First-principles data

- Al2B3N3P2 in Cm, at 15 GPa: r²SCAN (remark: doubtful) average electron effective mass 0.48 m0
- PbSc2SnO6 (lead scandium tin oxide) in P4/mmm, #123: GGA-PBEsol DOS at the Fermi level 0.629 states/eV per atom